Simulation summary

With DFT-r2SCAN, we obtain for Ruddlesden–Popper Sr3V2O7 a modulus of rigidity of 87 GPa and a Young modulus of 221 GPa.

With DFT-PBE, we obtain for Ni7Si2P10 [C2/m] a ΔHf of -0.41 eV atom⁻¹.

Calculations on NbTe2 [R-3m] with r2SCAN+rVV10 yield a magnetic moment of 0.05 Bohr magnetons per atom.

Calculations on SrBe2N2 [I4/mcm, tetragonal] (spin polarization neglected) with DFT-r2SCAN yield a calculated direct gap Eg^dir of 2.46 eV.

Calculations on RbKFe2F6 [I422] with r2SCAN+U yield a ΔHf of -2.79 eV atom⁻¹.

Calculations on Cs2P4O11 [C2, monoclinic] with DD-r2SCANH with spin-orbit coupling yield a calculated electronic band gap of 9.60 eV.

Calculations on Cs3TaSe5 [P63/m] with r2SCAN+rVV10 yield a magnetic moment of 0.00 Bohr magnetons per atom.

With optB86b-vdW, we obtain for CsGaCl4 [I-4] a ΔHf of -1.73 eV atom⁻¹.

With DFT-PBE, we obtain for Pd5Ga3 [Pbam, orthorhombic] a magnetic moment of 0.00 Bohr magnetons per atom.

Calculations on LiLuO2 [P3m1, trigonal] with DFT-HSE06 yield a calculated electronic band gap of 5.88 eV.

With G0W0 from r2SCAN (with r2SCAN's spin-orbit coupling added), we obtain for CaBiO2Cl [Cmcm, orthorhombic] a minimum vertical band gap from one-shot GW with spin-orbit coupling of 5.17 eV and a calculated energy of the minimum direct gap above Eg in G₀W₀ with SO coupling of 0.05 eV.

Calculations on LiMnVI6 [P312, trigonal] with r2SCAN+U+rVV10 yield a cell volume per atom of 32.6 Å³ per atom.

With PBEsol against the same mixture, we obtain for CaCuAs [P63/mmc, hexagonal] (compare: mixture) an E(compound) − E(competing-phase mixture) in PBEsol of -93 meV per atom.

With DFT-r2SCAN, we obtain for RbNaBe2F6 [C2/m, monoclinic] a mass density of 2.78 g/cc, an E_hull (compound itself excluded from the hull) of 29 meV per atom and an E_coh per atom of 4.80 eV atom⁻¹.

Calculations on Rh2FeGa [Fm-3m, cubic] with DFT-r2SCAN yield a max. atomic moment of 3.42 μB, a magnetization of 0.97 T, a magnitude of the spin polarisation of the Fermi-level density of states of 76 % and a ferromagnetic stabilization energy relative to the lowest competing magnetic order of 36 meV per magnetic atom.

With DFT-PBE, we obtain for GaHfTe [P4/nmm, tetragonal] a bulk modulus of 89 GPa.